Computed values

With r2SCAN+rVV10, we obtain for potassium hexachlorohafnate (K2HfCl6) (P2_1/c) a mean Bader charge (K) of 0.88 e, a mean Bader charge (Hf) of 2.49 e and a mean Bader charge (Cl) of -0.71 e.